DFT results

According to SevenNet-l3i5 (machine-learned potential), Na2TaNbO6 (sodium tantalum niobium oxide) in R-3, No. 148 has a lowest zone-center optical phonon frequency (negative if imaginary) of -118.1 cm-1.

According to DFT-PBEsol, a free-standing 2D crystal of InGaSe2 (indium gallium selenide) has a lowest zone-center optical phonon frequency (negative if imaginary) of 44.16 cm-1.

At the SevenNet-0 (machine-learned potential) level, Pb2HfZrO6 (lead hafnium zirconium oxide) in P4/mmm, No. 123 (5 GPa) shows a lowest zone-center optical phonon frequency (negative if imaginary) of -131.0 cm-1.

At the GFN1-xTB (tight binding) level, TiMoS4 (titanium molybdenum sulfide) in P-6m2, No. 187 (remark: doubtful: it relaxed to a cell whose proportions differ from the given one's by over 8%) shows a lowest zone-center optical phonon frequency (negative if imaginary) of 18.41 cm-1.

At the MACE-MPA-0+D3(BJ) (machine-learned potential) level, KLaRu2O6 in Amm2 (+4.5% biaxial strain in the (001) plane) shows a lowest zone-center optical phonon frequency (negative if imaginary) of 85.14 cm-1.

At the GFN1-xTB (tight binding) level, CdAg6Cl8 (cadmium silver chloride) in Fm-3m, No. 225 shows a lowest zone-center optical phonon frequency (negative if imaginary) of 21.42 cm-1.

According to MACE-MPA-0 (machine-learned potential), a free-standing 2D crystal of AuAlSe2 (gold aluminum selenide) (under an in-plane biaxial strain of +0.75%) (remark: doubtful: it relaxed to a cell whose proportions differ from the given one's by over 8%) has a lowest zone-center optical phonon frequency (negative if imaginary) of 51.59 cm-1.

According to MACE-MPA-0 (machine-learned potential), W3MoO12 (tungsten molybdenum oxide) in P4, No. 75 ((001)-plane biaxial strain: +1.5%, cell clamped out of plane) has a lowest zone-center optical phonon frequency (negative if imaginary) of -169.1 cm-1.

At the PET-OMAD-S (machine-learned potential) level, PtS (platinum sulfide) in P4_2/mmc, No. 131 shows a lowest zone-center optical phonon frequency (negative if imaginary) of 105.6 cm-1.

According to DFT (r2SCAN), LaN in P63mc (on the lattice of AcN) has a lowest zone-center optical phonon frequency (negative if imaginary) of 92.77 cm-1.

According to rigid-ion Morse (force field), brookite (TiO2) ((100) biaxial strain, ε = +1.5%) has a lowest zone-center optical phonon frequency (negative if imaginary) of 145.2 cm-1.

According to DFT (LDA), KAg2Cl3 in Immm (on the lattice of KNa2Cl3) has a lowest zone-center optical phonon frequency (negative if imaginary) of -67.02 cm-1.

According to MACE-MPA-0 (machine-learned potential), SiGe in I-4m2, No. 119 (+2% [110] uniaxial strain) has a lowest zone-center optical phonon frequency (negative if imaginary) of 93.04 cm-1.

At the MEAM (force field) level, α-Ti in P6_3/mmc, No. 194 shows a lowest zone-center optical phonon frequency (negative if imaginary) of 170.4 cm-1.

At the PET-OMAD-S (machine-learned potential) level, Al6P5As in P3m1, No. 156 shows a lowest zone-center optical phonon frequency (negative if imaginary) of 53.55 cm-1.

According to DFT (r2SCAN), Ga4SeS3 in Pm, No. 6 has a lowest zone-center optical phonon frequency (negative if imaginary) of 69.36 cm-1.